Task: estimate the rev-vdW-DF2 result for solid Sc(C5H4SiMe3)3 (C5H4SiMe3 has SMILES C[Si](C)(C)c1cc[cH-]c1) (molecular crystal, space group Pbca, 8 formula units per primitive cell, hypothetical packing copied from the Lu analogue) (remark: this method missed its lab check on differences between like compounds; this functional's sublimation energies depend on the pseudopotentials).
Answer: static sublimation energy without vibrational contributions 150.6 kJ/mol, enthalpy of sublimation at 298 K, estimated as the static sublimation energy minus 2RT 145.6 kJ/mol, static sublimation energy without molecular relaxation 162.9 kJ/mol and conformational energy change from the in-crystal to the relaxed gas-phase geometry -12.3 kJ/mol

Q: What does GGA-PBEsol give for the band of the O-H stretch of OH bonded to two Hf (2 modes per cell) at the reacting site before the step O-H* + HfCp2Cl2 → O-Hf(C5H5)2Cl* + HCl on hydroxylated (-111)-oriented monoclinic HfO2 surface with 2.3 × 10¹⁴ terminal and 2.3 × 10¹⁴ bridging OH per cm² (computational cell 1.3 nm² in area) (remark: other bonds also changed, which the equation doesn't show)?
A: The mean bond length ⟨r⟩ of the stretching bonds is 0.976 Å.

Task: estimate the PW6B95-D3(BJ)//ωB97X-D3(BJ) result for the gas-phase oxidative addition RhH(CO)3 + CH3CH2I → RhH(C2H5)I(CO)3 (remark: the same calculation in ωB97M-V missed its lab check on activation energies; backside and radical paths weren't searched).
Answer: ΔH‡ (298 K, singlet path, vs. separated reactants) 111.0 kJ/mol

Q: What does HSE06 ΔSCF on r²SCAN geometries give for the complex formed by N at a substitutional site and In at a substitutional site in Ge (at the measured lattice, charge 0, atom: Ge with 1 N at 2.06 Å and 3 Ge at 2.48 to 2.52 Å, 2.1 Å from the defect) (remark: such values missed their lab check; one k-point can split like atoms by about 0.3 eV)?
A: The binding-energy shift of the Ge 2p photoemission peak from its position in the defect-free material is 0.69 eV.

Task: estimate the B3LYP-D4/C-PCM result for the Si-N cleavage reaction in silicon nitride wet etching by aqueous NH2O⁻ (model cluster Si(NHSiH3)3-NH2) (3 additional explicit water molecules, 1 M etchant, associative mechanism) (remark: this method missed its lab check; a lower path may exist; ωB97M-V's Si-N barriers are far below those from measured etch rates).
Answer: Gibbs free energy rise ΔG (25 °C, between the two barrier-defining points of ωB97M-V) 90.9 kJ/mol

Task: estimate the DD-PBE0 on HSE06 geometries result for the complex formed by a N interstitial and Al-site Ga in AlN (charge +2, spin 1/2, about C1 symmetry, nucleus: Al with 4 N at 1.83 to 1.95 Å, 2.79 Å from the atom with the most spin) (remark: the isotropic part lacks core polarization).
Answer: isotropic hyperfine parameter a for ²⁷Al 45.7 MHz and ²⁷Al anisotropic hyperfine constant b (A∥ = a + 2b) 8.68 MHz

Q: What does r²SCAN give for C-substituted GaAlAs2 (P-4m2, 3.12% of As atoms replaced, dopant density 6.8×10²⁰ cm⁻³) (neutral dopants arranged periodically in an ordered alloy, fixed undoped r2SCAN cell, without spin-orbit interaction) (remark: the same calculation in HSE06 missed its lab check)?
A: The doping-induced increase in optical bandgap is 0.147 eV, the optical effective mass of holes m*_opt is 0.499 m_0 and the bare free-carrier plasmon energy is 1.37 eV.

Task: estimate the HSE06-D3(BJ)//r²SCAN+rVV10 with a ωB97M-V cluster correction result for the etch step (*Ge)GeF3 + *Ge-F → *Ge + *Ge + GeF4(g) (GeF4 leaving, with a neighbour's F; once the site has reacted with 2 F2) on Si0.5Ge0.5(100)-(2×1) with its dimer atoms each bearing one F (periodic surface cell, 1.22 nm² in area) (remark: not checked against measurements; one random arrangement of the alloy).
Answer: E_rxn to the adsorbed product state 1.38 eV

Q: What does optB88-vdW//rev-vdW-DF2 give for the reaction SiCl* → Cl* + Si* on Si-terminated NbSi2(10-12) precovered with 3.9 N per nm² (1.53 nm² cell) (remark: the same calculation in rev-vdW-DF2 missed its lab check on clean surfaces' barriers; the surface itself rearranges; the layer rearranges into a lower form than its reference; the layer has a lower arrangement that the search missed; the search may have missed a lower arrangement of the layer)?
A: The reverse reaction barrier with respect to separately adsorbed products is 0.40 eV.

Q: What does optB88-vdW//rev-vdW-DF2 give for (CH3)3CNH2(ads) → CH3C(CH2)(CH3)NH2(ads) + H(ads) on acetylacetonate-covered Ru(0001) (2.5 ligands/nm²) (1.59 nm² cell, acac: acetylacetonate) (remark: the same calculation in rev-vdW-DF2 missed its lab check on clean surfaces' barriers; the clean surface's cell may differ in width)?
A: The coverage-induced shift of the transition-state energy from its clean-surface value, both relative to the gas phase is 0.13 eV.

Task: estimate the r²SCAN result for an O atom (bonded to 2 Ga and 1 Zn; 3.88 Å from the defect) at interstitial H (charge +1; as a hydroxyl; nearest metals Ga at 2.4 Å, Ga at 2.5 Å, Ga at 2.7 Å, Ga at 3.1 Å and Ga at 3.4 Å) in gallium zinc oxide (amorphous, 5 Ga per 1 Zn) (remark: not checked against measurements; a learned potential made the glass; includes a lasting rearrangement of the glass; without the cell's charged background, about 0.2 eV higher per unit of positive charge; with the core hole its sign may differ).
Answer: initial-state O 1s core-level binding energy shift relative to the O average in the defect-free film 0.13 eV and initial-state O 1s core-level shift (CLS) from the same atom's binding energy in the pristine structure 0.09 eV

Q: What does GGA-PBEsol give for S_1 on clean InP(110) (remark: the same calculation in r2SCAN+rVV10 missed its lab check on barriers; probably depends on the cell's size)?
A: The second-lowest directional hopping barrier for surface diffusion is 0.801 eV.